Crystal & System & Theory & Remark & Gibbs free energy of the reactant complex relative to the separated reactants at 25 °C [kJ mol⁻¹] & G(TS1) − G(separated reactants) for Ga–F bond formation with H transfer at 25 °C [kJ mol⁻¹] & Gibbs free energy change from the separated reactants to the bond-intact intermediate bearing a new non-water ligand on the metal center at 25 °C [kJ mol⁻¹] & Gibbs free energy change ΔG on going from the separated reactants to the second TS (Ga–O scission) at 25 °C [kJ mol⁻¹] & Gibbs free energy of the product complex relative to the separated reactants at 25 °C [kJ mol⁻¹] \\
\hline
wet-etch step in which HF and H$_3$O⁺ in water jointly break the Ga-O bond of the Ga$_2$O$_3$ cluster model GaF$_2$(H$_2$O)-OGa(OH)$_2$(H$_2$O) & 3 extra explicit H2O, [preassociated etchant] = 1 M, via initial coordination of the entering group to the metal & ωB97M-V/C-PCM//B3LYP-D4 & this method missed its lab check; includes the metal's uptake of water; the metal may hold too few waters; forms with a further bridge, which can be much lower, were left out & -23.3 & 0.7 & -58.1 & -12.1 & -40.4 \\